Simulation summary

TiBrClI2 [Cmmm], 2 + 2 superlattice | PET-OMat-S+D3(BJ) (machine-learned potential) | formation energy per atom -1.30 eV per atom
Cs1 Gd1 S1 Se1 [P2/m], superlattice with a 1 + 1 repeat | DFT (PBEsol) | formation energy per atom -1.82 eV per atom
Fe2 Mn1 Si1 [P4/mmm] | DFT (PBEsol) | formation energy per atom -0.31 eV per atom
Fe1 Ni1 Rh2 Zr8 [P42_12], superlattice with a 2 + 2 repeat | PET-OMat-S (machine-learned potential) | formation energy per atom -0.39 eV per atom
O4 Si1 Sn1 [I-4m2] | DFT (PBEsol) | formation energy per atom -2.05 eV per atom
Rh1 Sb1 Ta6 [P-4m2], superlattice with a 2 + 2 repeat | MS-B86bl (remark: doubtful: it includes the strain energy of another functional's geometry) | formation energy per atom -0.22 eV per atom
Ag1 In3 La1 [I4mm] | DFT (LDA) (remark: doubtful: it includes the strain energy of another functional's geometry) | formation energy per atom -0.40 eV per atom
Cd1 P1 Sb1 [R3m] | MS0 (remark: doubtful: it includes the strain energy of another functional's geometry) | formation energy per atom 0.23 eV per atom
Al1 In1 K2 Sb2 [Cm], superlattice with a 3 + 3 repeat | PET-OMAD-S (machine-learned potential) | formation energy per atom -0.32 eV per atom
Ag2 Cu1 In4 Ni1 [P-6m2], superlattice with a 1 + 1 repeat | optB86b-vdW (remark: doubtful: it includes the strain energy of another functional's geometry) | formation energy per atom 0.08 eV per atom
Au2 Sc1 Ti1 [Pmm2], superlattice with a 1 + 1 repeat | AM05 | formation energy per atom -0.56 eV per atom
As1 P1 Sn1 Zn1 [I2_12_12_1], superlattice with a 1 + 1 repeat | MACE-MPA-0 (machine-learned potential) | formation energy per atom -0.20 eV per atom
LaRhIn2 [Cmcm] | DFT (r2SCAN) | formation energy per atom -0.77 eV per atom
ZnInPO [Pmc21] | MACE-MPA-0 (machine-learned potential) | formation energy per atom -0.80 eV per atom
Ag4 Bi1 In1 [F-43m] | rev-vdW-DF2 (remark: doubtful: it includes the strain energy of another functional's geometry) | formation energy per atom 0.02 eV per atom
Al1 Nb2 W1 [P4/mmm] | PET-MAD-S 1.6 (machine-learned potential) | formation energy per atom -0.14 eV per atom